Calculated properties

At the r2SCAN ΔSCF on r2SCAN+rVV10 geometries level, a surface W atom (bonded to H and 10 W, and to Si of the adsorbate; level with the adsorbate-free surface's top heavy atom; one of 3 alike) beside intact adsorbed SiH4 on adsorbate-free W (110) facet (coverage 0.88 per nm²) (remark: its lab check passed, but had no case like this; partly dissociated, with a bond stretched by over 18%; at best metastable, as a reacted form is lower) shows a W 4f7/2 core-level binding energy relative to E_F (calibrated against one experimental peak) of 31.09 eV, an E_B(W 4f7/2) − E_B(substrate W 4f7/2) of -0.31 eV, a ΔBE_initial(W 4f7/2) vs. substrate peak of -0.21 eV and a final-state component of the W 4f7/2 CLS (referenced to the substrate line) of -0.10 eV.